crystal; symmetry; theory; result
MgScCo2Ni2; Imm2, no. 44; HSE06; theoretical electronic band gap 0.00 eV
Cs2MgH4; I4/mmm, no. 139; AM05; "average high-frequency dielectric constant 3.726; isotropically averaged refractive index n(λ → ∞) 1.930; n_e − n_o -0.074"